First-principles data

| Crystal | Space group | Functional | Remark | Result | experiment |
|---|---|---|---|---|---|
| LaPd2Au intermetallic | P4/mmm | r2SCAN | without LO-TO splitting | ω_max(Γ) 147 cm^-1 | - |
| dizinc titanate (Zn2TiO4) | Pbam | MS1 | - | computed VBM–CBM gap 2.67 eV | Zn2TiO4 (cubic inverse spinel, Fd-3m): optical gap = 3.44 eV (direct Tauc plot, phase assigned within multiphase powder, diffuse reflectance Tauc plot) |